Calculated properties

SiO$_2$(101) (α-cristobalite, 4.9 single silanols/nm²), band of the O-H stretch of weakly hydrogen-bonded OH bonded to Si (the lower in wavenumber of 2 such; one mode per cell) at the reacting site before the step O-SiMe3* + AlMe3 → O-AlMe2* + SiMe4 (earlier: SiMe3(NMe2) binds at O-H and loses NMe2 as HNMe2), simulation cell of 1.6 nm²; DFT-PBEsol (remark: not checked against measurements); surface-normal component of the infrared intensity per cell 11 km/mol
H-covered Si(001)-2×1, band of the bend of GeH bonded to Ge and two Si (4 modes per cell) at the reacting site before the step BH3(g) + H* → BH2* + H2(g) (at a surface Ge atom next to Ge), 2.4 nm² cell; DFT-PBEsol (remark: not checked against measurements); surface-normal component of the infrared intensity per cell 0.1 km/mol
OH-terminated amorphous InGaZnO$_4$ (6.9 OH nm⁻²), band of the skeletal bend at Si bonded to Cl, two O and Si (mixed with the symmetric Si-Cl stretch of Cl bonded to Si; one mode per cell) at the reacting site after the step O-Si(SiCl3)Cl2* + H2O → O-Si(SiCl3)Cl(OH)* + HCl (earlier: Si2Cl6 binds at O-H and loses Cl as HCl; SiCl3 = trichlorosilyl), simulation cell of 1.2 nm²; rev-vdW-DF2 (remark: not checked against measurements; one small patch, and a learned potential made the glass; the product may have lower forms); surface-normal component of the infrared intensity per cell 6.8 km/mol
uncovered (110) face of molybdenum, band of the antisymmetric deformation of CH3 bonded to N (2 modes per cell) at the reacting site after the step NMe2* → NMe* + CH3* (earlier: NMe2 is adsorbed alone), simulation cell of 1.1 nm²; DFT-PBEsol (remark: not checked against measurements; the product may have lower forms); surface-normal component of the infrared intensity per cell 0.0 km/mol
bare Ru(0001), band of the W-F stretch of F bonded to W (one mode per cell) at the reacting site after the step WF6 → WF5* + F*, 1.0 nm² cell; r2SCAN+rVV10 (remark: not checked against measurements; the product may have lower forms); surface-normal component of the infrared intensity per cell 54 km/mol
HfO$_2$($\bar{1}$11) (monoclinic, hydroxylated, terminal OH 2.3/nm², bridging OH 2.3/nm²), band of the antisymmetric deformation of CH3 bonded to C (mixed with the scissor of CH2 bonded to two C; 2 modes per cell) at the reacting site after the step O-H* + Si(nPr)Cl3 → O-Si(nPr)Cl2* + HCl, simulation cell of 1.3 nm²; DFT-PBEsol (remark: not checked against measurements; the product may have lower forms); surface-normal component of the infrared intensity per cell 0.9 km/mol
uncovered (111) face of iridium, band of the symmetric N-C stretch of CH3 bonded to N (one mode per cell) at the reacting site before the step SiMe3* → SiMe2* + Me* (earlier: SiMe3(NMe2) dissociates at its bond to NMe2), simulation cell of 1.0 nm²; DFT-PBEsol (remark: not checked against measurements); surface-normal component of the infrared intensity per cell 2.2 km/mol
hydroxylated α-Al$_2$O$_3$(0001) surface with 15.3 bridging OH groups per nm², band of the rock of CH3 bonded to Si (the 2nd highest in wavenumber of 3 such; 2 modes per cell) at the reacting site before the step O-SiMe3* + AlMe3 → O-AlMe2* + SiMe4 (earlier: SiMe3(NMe2) binds at O-H and loses NMe2 as HNMe2), simulation cell of 1.4 nm²; rev-vdW-DF2 (remark: not checked against measurements); surface-normal component of the infrared intensity per cell 2.9 km/mol
β-Si$_3$N$_4$(0001) with 6.0 NH$_2$/nm² and 6.0 NH/nm², band of the antisymmetric C-H stretch of CH3 bonded to C (4 modes per cell) at the reacting site before the step N-Hf(NH2)(NEtMe)2* + NH3 → N-Hf(NH2)2(NEtMe)* + HNEtMe (earlier: Hf(NEtMe)4 binds at N-H and loses NEtMe as HNEtMe, then NH3 replaces the grafted group's NEtMe with NH2, releasing HNEtMe), simulation cell of 1.5 nm²; DFT-PBEsol (remark: not checked against measurements; rough, from few k-points); IR intensity per cell summed over both in-plane directions 83 km/mol
bare hexagonal La$_2$O$_3$(0001), band of the Hf-O stretch of O bonded to Hf and two La (one mode per cell) at the reacting site after the step HfCl4 → HfCl3* + Cl*, simulation cell of 1.2 nm²; r2SCAN+rVV10 (remark: not checked against measurements; other bonds also changed, which the equation doesn't show; the product may have lower forms); surface-normal component of the infrared intensity per cell 110 km/mol
bare wurtzite ZnO(10-10), band of the antisymmetric Zn-O stretch of O bonded to Mo and three Zn (the lower in wavenumber of 2 such; one mode per cell) at the reacting site after the step MoO2Cl2 → MoO2Cl* + Cl*, 1.3 nm² cell; DFT-PBEsol (remark: not checked against measurements; the product may have lower forms; less sure, as it couples to atoms that were held; rough, from few k-points); IR intensity per cell summed over both in-plane directions 350 km/mol